Calculated properties

crystal & symmetry & case & method & remark & A_iso(¹⁷⁷Hf) [MHz] & ¹⁷⁷Hf anisotropic hyperfine parameter b (A∥ = a + 2b) [MHz] \\
\hline
monoclinic HfO2 & P21/c & Sn on Hf's site next to Y on Hf's site, charge 0, spin 1/2, about C1 symmetry, nucleus: Hf with 7 O at 2.00 to 2.32 Å, 2.16 Å from the atom with the most spin & HSE & the isotropic part lacks core polarization & -24.7 & 1.03 \\